DFT results

We ran r²SCAN on TiCo3Ir2Al2 in P-4m2 and found that its real part of the dielectric function at 633 nm is 11 and its absorptive part ε<sub>2</sub> of the complex permittivity for 633 nm light is 30.

We ran r²SCAN on AlAg<sub>4</sub>Li<sub>4</sub> in I4/mmm and found that its real part of the dielectric function at 633 nm is -18 and its absorptive part ε<sub>2</sub> of the complex permittivity for 633 nm light is 8.9.

When Ga<sub>3</sub>ZnSr<sub>2</sub> in Cm is calculated with r²SCAN, the real part of the dielectric function at 633 nm is 8.1 and the absorptive part ε<sub>2</sub> of the complex permittivity for 633 nm light is 24.

When Ba4Bi2N in I4/mmm is calculated with r2SCAN+rVV10, the real part of the dielectric function at 633 nm is 11 and the absorptive part ε<sub>2</sub> of the complex permittivity for 633 nm light is 3.1.

When Au<sub>5</sub>MgBaSi<sub>2</sub> in P4/mmm is calculated with r²SCAN, the real part of the dielectric function at 633 nm is -9.5 and the absorptive part ε<sub>2</sub> of the complex permittivity for 633 nm light is 16.

We ran r²SCAN on Sn<sub>2</sub>Pd<sub>2</sub>La in C2/m and found that its real part of the dielectric function at 633 nm is -2.3 and its absorptive part ε<sub>2</sub> of the complex permittivity for 633 nm light is 11.

When SnZn<sub>2</sub>PtSr in Imm2 is calculated with r²SCAN, the real part of the dielectric function at 633 nm is -14 and the absorptive part ε<sub>2</sub> of the complex permittivity for 633 nm light is 20.

We ran r²SCAN on Zn<sub>7</sub>PtBa<sub>2</sub> in P-4m2 and found that its real part of the dielectric function at 633 nm is -10 and its absorptive part ε<sub>2</sub> of the complex permittivity for 633 nm light is 14.

When AlTi<sub>2</sub>ScC in P4/mmm is calculated with r²SCAN, the real part of the dielectric function at 633 nm is 12 and the absorptive part ε<sub>2</sub> of the complex permittivity for 633 nm light is 23.

We ran r2SCAN+rVV10 on TiIn<sub>3</sub>Y<sub>3</sub>Se<sub>8</sub> in R-3m and found that its real part of the dielectric function at 633 nm is 7.7 and its absorptive part ε<sub>2</sub> of the complex permittivity for 633 nm light is 3.2.

We ran r²SCAN on Sn<sub>2</sub>Mg<sub>8</sub>Si in C2/m and found that its real part of the dielectric function at 633 nm is 0.71 and its absorptive part ε<sub>2</sub> of the complex permittivity for 633 nm light is 20.

When Sc<sub>4</sub>Mg<sub>3</sub>S<sub>8</sub> in C2/m is calculated with r²SCAN, the real part of the dielectric function at 633 nm is 2.9 and the absorptive part ε<sub>2</sub> of the complex permittivity for 633 nm light is 0.99.

When MgVNi2 in P4/mmm is calculated with r²SCAN, the real part of the dielectric function at 633 nm is 7.4 and the absorptive part ε<sub>2</sub> of the complex permittivity for 633 nm light is 24.

We ran r²SCAN on GaMg<sub>3</sub>Ba in P2<sub>1</sub>/m and found that its real part of the dielectric function at 633 nm is -4.1 and its absorptive part ε<sub>2</sub> of the complex permittivity for 633 nm light is 27.

We ran r2SCAN+rVV10 on BiHg<sub>2</sub>K<sub>2</sub> in Immm and found that its real part of the dielectric function at 633 nm is 9.3 and its absorptive part ε<sub>2</sub> of the complex permittivity for 633 nm light is 23.

When Zn<sub>3</sub>Ca<sub>2</sub>Ge in Pmc2<sub>1</sub> is calculated with r²SCAN, the real part of the dielectric function at 633 nm is 1.7 and the absorptive part ε<sub>2</sub> of the complex permittivity for 633 nm light is 25.